DFT results

Crystal; System; Functional; Remark; Result
S substituting for Sc at the coincidence interface of Al3Sc(111) with Ti(0001); most stable site, one solute atom per 0.87 nm², matched at 1:4 surface cells, rotated by 0°, Ti strained by -1.6% and -1.6%; DFT (r2SCAN); an idealized interface, with no sites tried inside the Ti; "closest S-Ti separation at the solute atom 2.41 angstrom; closest S-Al separation at the solute atom 2.94 angstrom; Hirshfeld-partitioned magnetic moment of solute S 0.00 Bohr magnetons; Voronoi volume of the S solute 16.5 Å3"
S replacing Ru at the coincidence interface between RuAl(110) and Ti(0001); most stable site, one solute atom per 1.26 nm², matched at 10:18 surface cells, rotated by 5.3°, Ti strained by -2.2% and -4.2%; DFT (r2SCAN); an idealized interface, with no sites tried inside the Ti; "closest S-Ti separation at the solute atom 2.32 angstrom; closest S-Ru separation at the solute atom 2.33 angstrom; closest S-Al separation at the solute atom 2.44 angstrom; Hirshfeld-partitioned magnetic moment of solute S 0.00 Bohr magnetons; Voronoi volume of the S solute 14.4 Å3"
S substituting for Ru at the coincidence interface of RuAl(110) with Ti-terminated TiN(111); most stable site, one solute atom per 1.64 nm², matched at 13:21 surface cells, rotated by 11.3°, TiN strained by 1.7% and -1.2%; DFT (r2SCAN); an idealized interface, with no sites tried inside the TiN; "closest S-Ti separation at the solute atom 2.40 angstrom; closest S-Ru separation at the solute atom 2.44 angstrom; closest S-Al separation at the solute atom 2.46 angstrom; closest S-N separation at the solute atom 3.28 angstrom; Bader partial charge of the S impurity atom -1.58 e; Hirshfeld-partitioned magnetic moment of solute S 0.00 Bohr magnetons"